{"compound": "Ca₂Zn₃Al(101̄0)", "space_group": "P6₃/mmc, #194", "system": "film 9.6 angstroms in thickness", "method": "HSE06", "WF [eV]": 2.84}
{"compound": "TiVFeCo(110)", "space_group": "F4̄3m, #216", "system": "film 4.1 angstroms in thickness", "method": "PBEsol+SOC", "remark": "doubtful", "WF [eV]": 4.35}
{"compound": "CaMg₅Sn₆(010)", "space_group": "C2/m, #12", "system": "film 7.2 angstroms in thickness", "method": "HSE06", "WF [eV]": 4.03}
{"compound": "In₃BiSe(001)", "space_group": "P2₁/m, #11", "system": "film 9.6 angstroms in thickness", "method": "HSE06", "remark": "doubtful", "WF [eV]": 3.94}
{"compound": "delta-Al₃Ni₂(112̄0)", "system": "film 8.0 angstroms in thickness", "method": "r²SCAN+rVV10", "WF [eV]": 4.85}
{"compound": "CaPtSi", "space_group": "P213", "system": "(001) surface, 12.6 Å film", "method": "r2SCAN", "WF [eV]": 3.80}
{"compound": "Au₄Ag₅In(100)", "space_group": "C2/m, #12", "system": "film 7.2 angstroms in thickness", "method": "r2SCAN", "WF [eV]": 4.34}
{"compound": "Co₄NiIn₅(110)", "space_group": "P4/mmm, #123", "system": "film 6.5 angstroms in thickness", "method": "r2SCAN", "remark": "doubtful", "WF [eV]": 4.24}
{"compound": "SrPdAuSi2", "space_group": "I-4m2", "system": "(100) surface, 8.7 Å film", "method": "HSE06", "WF [eV]": 3.94}
{"compound": "Ca₃La₄(101)", "space_group": "I4/mmm, #139", "system": "film 7.4 angstroms in thickness", "method": "SOGGA", "WF [eV]": 2.85}
{"compound": "Y₃AgZn₂(101)", "space_group": "P4/mmm, #123", "system": "film 10.1 angstroms in thickness", "method": "vdW-DF2", "WF [eV]": 3.69}
{"compound": "Ti6InSb2", "space_group": "P-62m", "system": "(10-10) surface, 18.8 Å film", "method": "r2SCAN", "WF [eV]": 3.94}
{"compound": "Nb₂WSi₂(100)", "space_group": "P4/mbm, #127", "system": "film 9.8 angstroms in thickness", "method": "r²SCAN+SOC", "WF [eV]": 4.40}
{"compound": "Sc₄CP₂(010)", "space_group": "Pbam, #55", "system": "film 5.2 angstroms in thickness", "method": "r2SCAN", "WF [eV]": 3.00}
{"compound": "LaScNi₂Ga₂(101̄0)", "space_group": "P3̄m1, #164", "system": "film 11.0 angstroms in thickness", "method": "r2SCAN", "WF [eV]": 4.35}
{"compound": "Ti₄Ir₃(101̄0)", "space_group": "P6₃/m, #176", "system": "film 12.9 angstroms in thickness", "method": "r²SCAN+SOC", "WF [eV]": 3.83}
{"compound": "Y3FeAg", "space_group": "P21/m", "system": "(010) surface, 5.7 Å film", "method": "PBEsol", "WF [eV]": 2.97}
{"compound": "Sc₄TiN₄(100)", "space_group": "I4/m, #87", "system": "film 3.5 angstroms in thickness", "method": "PBEsol", "WF [eV]": 2.67}
{"compound": "SrMg₂Y(110)", "space_group": "P4/mmm, #123", "system": "film 8.4 angstroms in thickness", "method": "r2SCAN", "WF [eV]": 3.14}
{"compound": "Zr₃Cu₄Al₂(110)", "space_group": "C2/m, #12", "system": "film 7.6 angstroms in thickness", "method": "PBEsol", "WF [eV]": 4.28}
{"compound": "SrCaGa₂", "system": "thin film exposing the (010) face, ≈8-Å-thick layer with the outermost Ca substituted by Mg, indices in the ordered crystal's lattice basis", "method": "vdW-DF-C09", "WF [eV]": 2.55}
{"compound": "MgSc3In", "space_group": "Cmcm", "system": "(110) surface, 9.1 Å film", "method": "r2SCAN", "WF [eV]": 3.38}
{"compound": "Ta₂Pt₄Ni₃", "system": "thin film exposing the (001) face, film thickness ~8 Å, plane indexed on the ordered lattice", "method": "PBEsol+SOC", "WF [eV]": 4.88}
{"compound": "BaGeAs", "space_group": "P-6m2", "system": "(11-20) surface, 4.6 Å film", "method": "LDA", "WF [eV]": 3.40}